crystal & case & method & remark & result \\
\hline
the gas-phase abstraction Al(N(CH3)2)3 + H → Al(CH3NCH2)(N(CH3)2)2 + H2 & - & ωB97M-V//ωB97X-D3(BJ) & - & enthalpy change from reactants to products at 298 K -54.3 kJ mol⁻¹; free enthalpy of reaction Δ$_{r}$G at 100 °C and 1 bar -68.8 kJ mol⁻¹; free enthalpy of reaction Δ$_{r}$G at 200 °C and 1 bar -73.1 kJ mol⁻¹; free enthalpy of reaction Δ$_{r}$G at 300 °C and 1 bar -77.5 kJ mol⁻¹; free enthalpy of reaction Δ$_{r}$G at 400 °C and 1 bar -82.1 kJ mol⁻¹ \\
gas-phase protolysis TaH3Cp2 + N2H4 → TaH3(NH2NH)Cp + CpH & - & ωB97M-V//ωB97X-D3(BJ) & this method missed its lab check on transition metals' reaction enthalpies & enthalpy change from reactants to products at 298 K 86.4 kJ mol⁻¹; free enthalpy of reaction Δ$_{r}$G at 100 °C and 1 bar 77.0 kJ mol⁻¹; free enthalpy of reaction Δ$_{r}$G at 200 °C and 1 bar 74.2 kJ mol⁻¹; free enthalpy of reaction Δ$_{r}$G at 300 °C and 1 bar 71.2 kJ mol⁻¹; free enthalpy of reaction Δ$_{r}$G at 400 °C and 1 bar 68.2 kJ mol⁻¹ \\
formation of Ga(CH$_{3}$CH)(C$_{2}$H$_{5}$)$_{2}$ and NH$_{3}$ from Ga(C$_{2}$H$_{5}$)$_{3}$ and NH$_{2}$ via gas-phase abstraction & - & PW6B95-D3(BJ)//ωB97X-D3(BJ) & - & enthalpy change from reactants to products at 298 K -57.5 kJ mol⁻¹ \\
gas-phase exchange AlHF$_{2}$ + AlH$_{3}$ = 2 AlH$_{2}$F & - & PBE0-D3(BJ)//ωB97X-D3(BJ) & not checked against measurements & enthalpy change from reactants to products at 298 K -2.9 kJ mol⁻¹ \\
ligand-exchange pathway from Al(C$_{2}$H$_{5}$)$_{2}$F + Zn(C$_{2}$H$_{5}$)$_{2}$ to Al(C$_{2}$H$_{5}$)$_{3}$ + Zn(C$_{2}$H$_{5}$)F in the gas phase & - & ωB97M-V//ωB97X-D3(BJ) & not checked against measurements & enthalpy change from reactants to products at 298 K 86.1 kJ mol⁻¹; free enthalpy of reaction Δ$_{r}$G at 100 °C and 1 bar 91.1 kJ mol⁻¹; free enthalpy of reaction Δ$_{r}$G at 200 °C and 1 bar 92.4 kJ mol⁻¹; free enthalpy of reaction Δ$_{r}$G at 300 °C and 1 bar 93.6 kJ mol⁻¹; free enthalpy of reaction Δ$_{r}$G at 400 °C and 1 bar 94.8 kJ mol⁻¹ \\
gas-phase protolysis Ru(CH3)Cp(CO)2 + HBr → RuCpBr(CO)2 + CH4 & - & ωB97M-V//ωB97X-D3(BJ) & this method missed its lab check on transition metals' reaction enthalpies & enthalpy change from reactants to products at 298 K -129.3 kJ mol⁻¹; free enthalpy of reaction Δ$_{r}$G at 100 °C and 1 bar -127.3 kJ mol⁻¹; free enthalpy of reaction Δ$_{r}$G at 200 °C and 1 bar -126.3 kJ mol⁻¹; free enthalpy of reaction Δ$_{r}$G at 300 °C and 1 bar -124.9 kJ mol⁻¹; free enthalpy of reaction Δ$_{r}$G at 400 °C and 1 bar -123.4 kJ mol⁻¹ \\
gas-phase protolysis YCp3 + N2H4 → Y(NH2NH)Cp2 + CpH & - & r²SCAN-D4//ωB97X-D3(BJ) & the same calculation in ωB97M-V missed its lab check on transition metals' reaction enthalpies & enthalpy change from reactants to products at 298 K 39.3 kJ mol⁻¹ \\
gas-phase reaction Zn(C2H5)2 → Zn(CH3CH) + C2H6 & - & r²SCAN-D4//PBE0-D3(BJ) & not checked against measurements & molar enthalpy of reaction at 298 K 230.0 kJ mol⁻¹ \\
gas-phase formation of W(CH$_{3}$CH$_{2}$O)Cl$_{5}$ and HCl from WCl$_{6}$ and CH$_{3}$CH$_{2}$OH by protonolysis & - & r²SCAN-D4//ωB97X-D3(BJ) & the same calculation in ωB97M-V missed its lab check on transition metals' reaction enthalpies & enthalpy change from reactants to products at 298 K -62.4 kJ mol⁻¹ \\
gas-phase formation of Ga(C$_{2}$H$_{5}$)$_{2}$Br and C$_{2}$H$_{6}$ from Ga(C$_{2}$H$_{5}$)$_{3}$ and HBr by protonolysis & - & CCSD(T)//ωB97X-D3(BJ) & - & enthalpy change from reactants to products at 298 K -165.7 kJ mol⁻¹ \\
silylation reaction SiH$_{2}$Cl$_{2}$ + Ir(acac)(cod) → Hacac + Ir(SiHCl$_{2}$)(cod) in the gas phase & Hacac: acetylacetone (enol), acac: acetylacetonate, cod: 1,5-cyclooctadiene & PBE0-D3(BJ)//ωB97X-D3(BJ) & not checked against measurements; an atom bridges the metal and another atom in the product & enthalpy change from reactants to products at 298 K 88.2 kJ mol⁻¹ \\
formation of Ir(N(CH₃)₂)Cl₂ and SiH₃Cl from IrCl₃ and SiH₃N(CH₃)₂ by gas-phase ligand exchange & - & r²SCAN-D4//ωB97X-D3(BJ) & not checked against measurements; strong spin-orbit coupling is left out & enthalpy change from reactants to products at 298 K -103.4 kJ mol⁻¹ \\
vapor-phase silylation Pt(CH$_{3}$)$_{2}$(1,5-cod) + Si$_{2}$Cl$_{6}$ → Pt(SiCl$_{3}$)(CH$_{3}$)(1,5-cod) + SiCl$_{3}$CH$_{3}$ & cod: 1,5-cyclooctadiene & ωB97M-V//ωB97X-D3(BJ) & not checked against measurements & enthalpy change from reactants to products at 298 K -162.6 kJ mol⁻¹; free enthalpy of reaction Δ$_{r}$G at 100 °C and 1 bar -165.0 kJ mol⁻¹; free enthalpy of reaction Δ$_{r}$G at 200 °C and 1 bar -166.1 kJ mol⁻¹; free enthalpy of reaction Δ$_{r}$G at 300 °C and 1 bar -167.2 kJ mol⁻¹; free enthalpy of reaction Δ$_{r}$G at 400 °C and 1 bar -168.5 kJ mol⁻¹ \\
the gas-phase oxidative addition Ru(CH2CHCHCH2)(CO)2 + CH4 → RuH(CH2CHCHCH2)(CH3)(CO)2 & - & CCSD(T)//ωB97X-D3(BJ) & the same calculation in ωB97M-V missed its lab check on transition metals' reaction enthalpies; a species has a lower, rearranged form; the path may end in a higher isomer of the product & enthalpy change from reactants to products at 298 K 26.0 kJ mol⁻¹ \\
the gas-phase ligand exchange GaF3 + SiH(CH3)3 → GaHF2 + SiF(CH3)3 & - & PW6B95-D3(BJ)//ωB97X-D3(BJ) & not checked against measurements & enthalpy change from reactants to products at 298 K -102.1 kJ mol⁻¹ \\
gas-phase oxidative addition Ir(EtCp)(CO) + NH3 → IrH(EtCp)(NH2)(CO) & - & ωB97M-V//ωB97X-D3(BJ) & this method missed its lab check on transition metals' reaction enthalpies; strong spin-orbit coupling is left out & enthalpy change from reactants to products at 298 K -141.6 kJ mol⁻¹; free enthalpy of reaction Δ$_{r}$G at 100 °C and 1 bar -76.7 kJ mol⁻¹; free enthalpy of reaction Δ$_{r}$G at 200 °C and 1 bar -59.4 kJ mol⁻¹; free enthalpy of reaction Δ$_{r}$G at 300 °C and 1 bar -42.3 kJ mol⁻¹; free enthalpy of reaction Δ$_{r}$G at 400 °C and 1 bar -25.4 kJ mol⁻¹ \\